Simulation summary

Formula  Symmetry  Method  Remark  Result  expt.
CuPt3O4  Pm-3n  r2SCAN  the magnetic order is undecided  maximum magnetic moment on an individual atom 0.11 Bohr magnetons; μ_0M_s 0.02 T; absolute spin polarisation at the Fermi level 51 %; energy gain of the FM state over the most stable alternative spin configuration 3 meV per magnetic atom  -
Lu5YCu4  P4/mmm  r2SCAN  the magnetic order is undecided  maximum magnetic moment on an individual atom 0.22 Bohr magnetons; μ_0M_s 0.00 T; absolute spin polarisation at the Fermi level 0.0 %; energy gain of the FM state over the most stable alternative spin configuration -1 meV per magnetic atom  -
La2Co2I  P63/mmc  r2SCAN+rVV10  the magnetic order is undecided  maximum magnetic moment on an individual atom 1.70 Bohr magnetons; μ_0M_s 0.22 T; absolute spin polarisation at the Fermi level 42 %; energy gain of the FM state over the most stable alternative spin configuration 0.0 meV per magnetic atom  -
MnBr2  Fd-3m  r2SCAN+U+rVV10  -  maximum magnetic moment on an individual atom 4.56 Bohr magnetons; μ_0M_s 0.00 T; energy gain of the FM state over the most stable alternative spin configuration -1 meV per magnetic atom  MnBr2 (CdI2 type, P-3m1): ordered moment 5 μB (for Mn)
NbFe2Ir5  I4/mmm  r2SCAN  -  maximum magnetic moment on an individual atom 3.15 Bohr magnetons; μ_0M_s 0.00 T; absolute spin polarisation at the Fermi level 0.0 %; energy gain of the FM state over the most stable alternative spin configuration -96 meV per magnetic atom  -
Ba2CaIr4  Immm  r2SCAN  -  maximum magnetic moment on an individual atom 0.18 Bohr magnetons; μ_0M_s 0.04 T; absolute spin polarisation at the Fermi level 30 %; energy gain of the FM state over the most stable alternative spin configuration -0.1 meV per magnetic atom  -
NbFeB  P-62m  r2SCAN  -  maximum magnetic moment on an individual atom 1.82 Bohr magnetons; μ_0M_s 0.13 T; absolute spin polarisation at the Fermi level 28 %; energy gain of the FM state over the most stable alternative spin configuration -128 meV per magnetic atom  -
BaOsCl6  R-3m  r2SCAN+rVV10  -  maximum magnetic moment on an individual atom 1.15 Bohr magnetons; μ_0M_s 0.00 T; energy gain of the FM state over the most stable alternative spin configuration -17 meV per magnetic atom  -
Ba2CrS2Br2  I4/mmm  r2SCAN+rVV10  -  maximum magnetic moment on an individual atom 3.32 Bohr magnetons; μ_0M_s 0.00 T; energy gain of the FM state over the most stable alternative spin configuration -110 meV per magnetic atom  -
Cs2Nb3Sn5Br  P-6m2  r2SCAN  the magnetic order is undecided  maximum magnetic moment on an individual atom 0.11 Bohr magnetons; μ_0M_s 0.02 T; absolute spin polarisation at the Fermi level 2 %; energy gain of the FM state over the most stable alternative spin configuration 3 meV per magnetic atom  -
NiFeF6  P-1  r2SCAN+U  -  maximum magnetic moment on an individual atom 3.98 Bohr magnetons; μ_0M_s 0.00 T; energy gain of the FM state over the most stable alternative spin configuration -34 meV per magnetic atom  -
HfCo3BeB  P-6m2  r2SCAN  the magnetic order is undecided  maximum magnetic moment on an individual atom 0.57 Bohr magnetons; μ_0M_s 0.06 T; absolute spin polarisation at the Fermi level 27 %; energy gain of the FM state over the most stable alternative spin configuration -2 meV per magnetic atom  -